DFT results

trigonal HgCd2S2Se (No. 156), -1.6% biaxial strain in the (0001) plane by LAK -> volume 27.7 Å³ per atom